Simulation summary

HISS run on monoclinic HfO2 (P21/c, #14), hydrogen–carbon defect pair (H_{i}–C_{O}), O site surrounded by 4 Hf atoms averaging 2.20 Å away, m_tot(q = 0) = 1 μB, m_tot(q = -1) = 0 μB, q = 0 not in its ground-state configuration (remark: one charge is never the lowest (negative U)) finished: offset ΔQ of the potential energy curve minima for charge states 0 and -1 = 2.52 amu^½ Å, maximum displacement of any atom between the q = 0 and q = -1 geometries = 0.20 Å
HISS run on alpha-quartz SiO2 (P3221), interstitial Au, net spin 0 μB at charge +1 and 1 μB at charge 0 (remark: one charge is never the lowest (negative U)) finished: offset ΔQ of the potential energy curve minima for charge states +1 and 0 = 7.48 amu^½ Å, maximum displacement of any atom between the q = +1 and q = 0 geometries = 0.44 Å
DD-r2SCAN run on 4H-SiC, interstitial silver atom (Ag_{i}), total magnetic moment 1 μB for q = +2 and 0 μB for q = +1, metastable configuration at q = +1 finished: offset ΔQ of the potential energy curve minima for charge states +2 and +1 = 0.70 amu^½ Å, maximum displacement of any atom between the q = +2 and q = +1 geometries = 0.06 Å
HSE06 run on β-Si3N4, silicon-site yttrium (Y_{Si}), total magnetization (μB): 1 for q = 0, 0 for q = -1 finished: offset ΔQ of the potential energy curve minima for charge states 0 and -1 = 1.08 amu^½ Å, maximum displacement of any atom between the q = 0 and q = -1 geometries = 0.11 Å
HISS run on Si, platinum–gallium defect pair (Pt_{Si}–Ga_{Si}), total magnetization (μB): 1 for q = 0, 0 for q = -1 (remark: the spin is unsure) finished: offset ΔQ of the potential energy curve minima for charge states 0 and -1 = 3.04 amu^½ Å, maximum displacement of any atom between the q = 0 and q = -1 geometries = 0.16 Å
r2SCAN run on monoclinic Ga2O3, oxygen-site arsenic (As_{O}), O site surrounded by 4 Ga atoms averaging 2.01 Å away, m_tot(q = +3) = 0 μB, m_tot(q = +2) = 1 μB, q = +2 not in its ground-state configuration (remark: it has rearranged away from the named sites; one charge is never the lowest (negative U)) finished: offset ΔQ of the potential energy curve minima for charge states +3 and +2 = 3.66 amu^½ Å, maximum displacement of any atom between the q = +3 and q = +2 geometries = 0.32 Å
r2SCAN run on GaN, nitrogen-site arsenic (As_{N}), total magnetization (μB): 1 for q = +1, 0 for q = 0 finished: offset ΔQ of the potential energy curve minima for charge states +1 and 0 = 1.06 amu^½ Å, maximum displacement of any atom between the q = +1 and q = 0 geometries = 0.06 Å